{"formula": "H₂O + SiF₂(OH)(GeH₃) → SiF₂(OH)₂ + GeH₄ (in water)", "case": "undissociated molecules at 1 mol/L in pure water, no explicit solvent", "xc": "r2SCAN-D4/SMD//B3LYP-D4", "remark": "checked against only a few measurements", "reaction free energy at 25 °C [kJ mol⁻¹]": -109.6}
{"formula": "aqueous reaction H14F2Si10 (SMILES F[Si]1(F)[SiH]2[SiH2][SiH]3[SiH2][SiH]([SiH2]2)[SiH2][SiH]1[SiH2]3) + NH2OH → H17F2NOSi10 (SMILES NO[Si](F)(F)[SiH]1[SiH2][SiH]2[SiH2][SiH2][SiH2][SiH]([SiH2]2)[SiH2]1)", "case": "undissociated molecules at 1 mol/L in pure water, no explicit solvent", "xc": "LC-ωPBE-D3(BJ)/SMD//B3LYP-D4", "remark": "checked against only a few measurements", "reaction free energy at 25 °C [kJ mol⁻¹]": -51.8}
{"formula": "the aqueous reaction S(O)2(OH)(OOH) + SiH2(OH)(SiH3) → H2SO4 + SiH2(OH)(OSiH3)", "case": "undissociated molecules at 1 mol/L in pure water, no explicit solvent", "xc": "DLPNO-CCSD(T)/CBS//B3LYP-D4 plus ωB97M-V/SMD solvation", "remark": "checked against only a few measurements", "reaction free energy at 25 °C [kJ mol⁻¹]": -566.6}
{"formula": "HCl + AlCl₂(PH₂)(H₂O) → PH₃ + AlCl₃(H₂O) (in water)", "case": "undissociated molecules at 1 mol/L in pure water, no explicit solvent", "xc": "LC-ωPBE-D3(BJ)/SMD//B3LYP-D4", "remark": "checked against only a few measurements", "reaction free energy at 25 °C [kJ mol⁻¹]": -109.7}
{"formula": "aqueous reaction HOOCCOOH + Ti(OH)3(OTi(OH)3) → Ti(OH)3(OC(O)(C(O)(OH))) + Ti(OH)4", "case": "undissociated molecules at 1 mol/L in pure water, no explicit solvent", "xc": "PBE0-D3(BJ)/SMD//B3LYP-D4", "remark": "checked against only a few measurements", "reaction free energy at 25 °C [kJ mol⁻¹]": 10.1}
{"formula": "the aqueous reaction S(O)2(OH)(OOH) + GeH(SiH3)3 → H2SO4 + GeH(SiH3)2(OSiH3)", "case": "undissociated molecules at 1 mol/L in pure water, no explicit solvent", "xc": "LC-ωPBE-D3(BJ)/SMD//B3LYP-D4", "remark": "checked against only a few measurements", "reaction free energy at 25 °C [kJ mol⁻¹]": -429.3}
{"formula": "aqueous reaction HF + H16GeOSi9 (SMILES O[Si]12[SiH2][SiH]3[SiH2][SiH]([SiH2][SiH]([SiH2]3)[GeH2]1)[SiH2]2) → H17FGeOSi9 (SMILES O[Si]1(F)[SiH2][SiH]2[SiH2][SiH]([GeH3])[SiH2][SiH]([SiH2]2)[SiH2]1)", "case": "undissociated molecules at 1 mol/L in pure water, no explicit solvent", "xc": "ωB97M-V/C-PCM//B3LYP-D4", "remark": "checked against only a few measurements", "reaction free energy at 25 °C [kJ mol⁻¹]": -73.5}
{"formula": "HF + GeF(OH)(SiH₃)₂ → GeF₂(OH)(SiH₃) + SiH₄ (in water)", "case": "undissociated molecules at 1 mol/L in pure water, no explicit solvent", "xc": "PBE0-D3(BJ)/SMD//B3LYP-D4", "remark": "checked against only a few measurements; the continuum hydrates HF too weakly", "reaction free energy at 25 °C [kJ mol⁻¹]": -51.1}
{"formula": "HF + Ti(OH)₃(NHTiF₃) → TiF₄ + Ti(OH)₃(NH₂) (in water)", "case": "undissociated molecules at 1 mol/L in pure water, no explicit solvent", "xc": "ωB97M-V/SMD//B3LYP-D4", "remark": "checked against only a few measurements; the continuum hydrates HF too weakly", "reaction free energy at 25 °C [kJ mol⁻¹]": -110.4, "electronic reaction energy [kJ mol⁻¹]": -115.9}
{"formula": "the aqueous reaction H2O2 + Ge(OH)(SiH3)3 → H2O + Ge(OOH)(SiH3)3", "case": "undissociated molecules at 1 mol/L in pure water, no explicit solvent", "xc": "r2SCAN-D4/SMD//B3LYP-D4", "remark": "checked against only a few measurements", "reaction free energy at 25 °C [kJ mol⁻¹]": 1.1}
{"formula": "the aqueous reaction HCl + ZrF3(NH2) → NH3 + ZrF3Cl", "case": "undissociated molecules at 1 mol/L in pure water, no explicit solvent", "xc": "ωB97M-V/C-PCM//B3LYP-D4", "remark": "checked against only a few measurements", "reaction free energy at 25 °C [kJ mol⁻¹]": -81.5}
{"formula": "SiF(OH)₂(CH₃) + H₂O₂ → SiF(OH)₂(OCH₃) + H₂O (in water)", "case": "undissociated molecules at 1 mol/L in pure water, no explicit solvent", "xc": "r2SCAN-D4/SMD//B3LYP-D4", "remark": "checked against only a few measurements", "reaction free energy at 25 °C [kJ mol⁻¹]": -318.2}
{"formula": "H₂O₂ + Cd(OH)(SeH)(H₂O)₂ → H₂O + Cd(OH)(OSeH)(H₂O)₂ (in water)", "case": "undissociated molecules at 1 mol/L in pure water, no explicit solvent", "xc": "DLPNO-CCSD(T)/CBS//B3LYP-D4 plus ωB97M-V/SMD solvation", "remark": "checked against only a few measurements", "reaction free energy at 25 °C [kJ mol⁻¹]": -132.8}
{"formula": "aqueous process yielding P(O)(OH)₂(OCd(OH)(H₂O)₂) + H₂S from H₃PO₄ + Cd(OH)(SH)(H₂O)₂", "case": "undissociated molecules at 1 mol/L in pure water, no explicit solvent", "xc": "PBE0-D3(BJ)/SMD//B3LYP-D4", "remark": "checked against only a few measurements", "reaction free energy at 25 °C [kJ mol⁻¹]": -5.1}
{"formula": "aqueous reaction NH2OH + H16OSi10 (SMILES O[SiH]1[SiH]2[SiH2][SiH]3[SiH2][SiH]([SiH2]2)[SiH2][SiH]1[SiH2]3) → H17NO2Si10 (SMILES NO[Si]1(O)[SiH]2[SiH2][SiH]3[SiH2][SiH]([SiH2]2)[SiH2][SiH]1[SiH2]3) + H2", "case": "undissociated molecules at 1 mol/L in pure water, no explicit solvent", "xc": "PBE0-D3(BJ)/SMD//B3LYP-D4", "remark": "checked against only a few measurements", "reaction free energy at 25 °C [kJ mol⁻¹]": -56.1}
{"formula": "the aqueous reaction NH2OH + GeH(OH)2(SiH3) → GeH(OH)2(ONH2) + SiH4", "case": "undissociated molecules at 1 mol/L in pure water, no explicit solvent", "xc": "LC-ωPBE-D3(BJ)/SMD//B3LYP-D4", "remark": "checked against only a few measurements", "reaction free energy at 25 °C [kJ mol⁻¹]": -21.6}
{"formula": "the aqueous reaction S(O)2(OH)(OOH) + Ge(OH)3(SiH3) → H2SO4 + Ge(OH)3(OSiH3)", "case": "undissociated molecules at 1 mol/L in pure water, no explicit solvent", "xc": "DLPNO-CCSD(T)/CBS//B3LYP-D4 plus ωB97M-V/SMD solvation", "remark": "checked against only a few measurements", "reaction free energy at 25 °C [kJ mol⁻¹]": -474.2}
{"formula": "SiHF₂(SiH₃) + S(O)₂(OH)(OOH) → SiHF₂(OSiH₃) + H₂SO₄ (in water)", "case": "undissociated molecules at 1 mol/L in pure water, no explicit solvent", "xc": "PBE0-D3(BJ)/SMD//B3LYP-D4", "remark": "checked against only a few measurements", "reaction free energy at 25 °C [kJ mol⁻¹]": -548.7}
{"formula": "the aqueous reaction H2O2 + Cd(OH)(TeH)(H2O)2 → H2O + Cd(OH)(OTeH)(H2O)2", "case": "undissociated molecules at 1 mol/L in pure water, no explicit solvent", "xc": "r2SCAN-D4/SMD//B3LYP-D4", "remark": "checked against only a few measurements", "reaction free energy at 25 °C [kJ mol⁻¹]": -151.8}
{"formula": "reaction H₃PO₄ + Al(OH)₂(OAlCl₂(H₂O))(H₂O) → P(O)(OH)₂(OAlCl₂(H₂O)) + Al(OH)₃(H₂O) in aqueous solution", "case": "undissociated molecules at 1 mol/L in pure water, no explicit solvent", "xc": "ωB97M-V/SMD//B3LYP-D4", "remark": "checked against only a few measurements", "reaction free energy at 25 °C [kJ mol⁻¹]": 8.0, "electronic reaction energy [kJ mol⁻¹]": 12.3}
{"formula": "the aqueous reaction SiH(CH3)2(OSiH3) + H3PO4 → P(O)(OH)2(OSiH(CH3)2) + SiH3(OH)", "case": "undissociated molecules at 1 mol/L in pure water, no explicit solvent", "xc": "DLPNO-CCSD(T)/CBS//B3LYP-D4 plus ωB97M-V/SMD solvation", "remark": "checked against only a few measurements", "reaction free energy at 25 °C [kJ mol⁻¹]": 3.6}
{"formula": "aqueous reaction CH₃C(O)OOH + Si(OH)₃(Ge(SiH₃)₃) → CH₃COOH + Si(OH)₃(OGe(SiH₃)₃)", "case": "undissociated molecules at 1 mol/L in pure water, no explicit solvent", "xc": "LC-ωPBE-D3(BJ)/SMD//B3LYP-D4", "remark": "checked against only a few measurements", "reaction free energy at 25 °C [kJ mol⁻¹]": -436.3}